Simulation summary

[r²SCAN] Ti4ZnSnN2 (space group P-6m2): bare Drude plasma energy = 3.26 eV, unscreened plasma energy (minimum over polarisation directions) = 1.91 eV, lowest plasmon energy ħω_pl = 15.04 eV, plasmonic quality factor −ε1/ε2 at 633 nm = 0.01, αs (opaque sample) = 42 %, luminous transmittance T_lum for a 10 nm thin film = 25 %
[r2SCAN+U] LiCu2O2 (space group Pnma): electric field gradient Vzz at Li = 0.127 ×10²¹ V/m², asymmetry parameter of the electric field gradient at Li = 0.28, Li quadrupolar coupling magnitude = 0.123 MHz, highest Li NQR frequency = 0.062 MHz